Computed values

- La3Ir2Ga4 (No. 12), 193Ir Mössbauer spectrum: r2SCAN iridium isomer shift referenced to metallic iridium 0.37 mm/s
- La3IrAu (Cmcm), 193Ir Mössbauer spectrum: r2SCAN iridium isomer shift referenced to metallic iridium 3.91 mm/s
- Sr2Ag2IrO6 (No. 12), 193Ir Mössbauer spectrum: r2SCAN iridium isomer shift referenced to metallic iridium 0.71 mm/s
- IrV2S4 (No. 12), 193Ir Mössbauer spectrum: r2SCAN iridium isomer shift referenced to metallic iridium -1.20 mm/s
- Ni3Ir2Ga3 (No. 65), 193Ir Mössbauer spectrum: r2SCAN iridium isomer shift referenced to metallic iridium -0.54 mm/s
- La3RhIrPdSn3 (No. 174), 193Ir Mössbauer spectrum: r2SCAN iridium isomer shift referenced to metallic iridium 1.15 mm/s
- Ca2PaIr2 (No. 15), 193Ir Mössbauer spectrum: r2SCAN iridium isomer shift referenced to metallic iridium 2.68 mm/s
- NbIrP (P-62m), 193Ir Mössbauer spectrum: r2SCAN iridium isomer shift referenced to metallic iridium -0.38 mm/s
- SrIrSn5 (No. 123), 193Ir Mössbauer spectrum: r2SCAN iridium isomer shift referenced to metallic iridium -0.91 mm/s
- La5Ir2Ge (No. 140), 193Ir Mössbauer spectrum: r2SCAN iridium isomer shift referenced to metallic iridium 2.57 mm/s
- HfRhIr (P63/mmc), 193Ir Mössbauer spectrum: r2SCAN iridium isomer shift referenced to metallic iridium 0.26 mm/s
- CeIrIn5 (No. 123), 193Ir Mössbauer spectrum: r2SCAN iridium isomer shift referenced to metallic iridium -0.76 mm/s
- MgIrIn2 (Cmcm), 193Ir Mössbauer spectrum: r2SCAN iridium isomer shift referenced to metallic iridium -0.04 mm/s
- Ti2IrGa3 (No. 194), 193Ir Mössbauer spectrum: r2SCAN iridium isomer shift referenced to metallic iridium 0.57 mm/s
- Sr2Rh4IrSb3 (No. 115), 193Ir Mössbauer spectrum: r2SCAN iridium isomer shift referenced to metallic iridium 0.56 mm/s
- TiTa2Ir (No. 40), 193Ir Mössbauer spectrum: r2SCAN iridium isomer shift referenced to metallic iridium 1.64 mm/s
- RhIrPt (P4/nmm), 193Ir Mössbauer spectrum: r2SCAN iridium isomer shift referenced to metallic iridium 0.31 mm/s
- AgCuIrF6 (No. 102), 193Ir Mössbauer spectrum: r2SCAN iridium isomer shift referenced to metallic iridium -3.00 mm/s
- IrPt3Zn4 (No. 123), 193Ir Mössbauer spectrum: r2SCAN iridium isomer shift referenced to metallic iridium -0.75 mm/s
- Y5Ir2Ag2 (Cmce), 193Ir Mössbauer spectrum: r2SCAN iridium isomer shift referenced to metallic iridium 2.27 mm/s
- MnNiIrGa (No. 119), 193Ir Mössbauer spectrum: r2SCAN iridium isomer shift referenced to metallic iridium 0.16 mm/s
- HfIr3B4 (P63/m), 193Ir Mössbauer spectrum: r2SCAN iridium isomer shift referenced to metallic iridium 0.13 mm/s
- IrPt5Zn6 (P2/m), 193Ir Mössbauer spectrum: r2SCAN iridium isomer shift referenced to metallic iridium -1.04 mm/s
- Ca2RhIr3 (R-3m), 193Ir Mössbauer spectrum: r2SCAN iridium isomer shift referenced to metallic iridium 1.50 mm/s